Calculated properties

Within isotropic Eliashberg theory in PBEsol, TaMo<sub>2</sub>S<sub>6</sub> (P6<sub>3</sub>/mcm) is found to have a superconducting critical temperature T<sub>c</sub> from the isotropic Eliashberg equations of 0.3 K. Within Meep, on r2SCAN+rVV10 with the gap of HSE06, Ag2Pb2Te2Se (R-3m) is found to have a WGP ER (λ = 365 nm) of 37.9 dB and a wire-grid transmission for the passed polarisation at 365 nm of 66 %. Within r2SCAN, trithorium tetraphosphide (I-43d) is found to have a magnetization M of 0.00 μ_B/atom. Within r2SCAN+U, Cr<sub>4</sub>O<sub>5</sub>S (P321) is found to have a formation energy per atom of -2.01 eV/atom. Within HSE06, cadmium(II) selenide (P4<sub>2</sub>/mnm) is found to have a computed bandgap energy of 1.65 eV. As measured, CdSe (phase not stated) has a band gap of 1.67 eV (300 K, direct; zincblende and wurtzite not distinguished). Cs<sub>3</sub>Nb<sub>2</sub>SbO<sub>6</sub>F<sub>6</sub> (P2/c) was studied in r2SCAN, where its shear modulus equals 46 GPa and its Young modulus equals 115 GPa. Within HSE06, Mg<sub>2</sub>GeSe<sub>3</sub> (Imm2) is found to have a computed bandgap energy of 1.62 eV. Within r2SCAN, MgZrNi<sub>4</sub> (F-43m) is found to have a second-largest principal plasma energy ħω_p as a fraction of the largest of 1, a solar absorptance of a flat surface of 37 %, a daylight transmittance at a film thickness of 10 nm of 28 %, a plasmonic quality factor −ε<sub>1</sub>/ε<sub>2</sub> at 633 nm of 0.43, a reflectance (633 nm) of 60 % and a polarization-dependent reflectance difference (633 nm) of 0 points.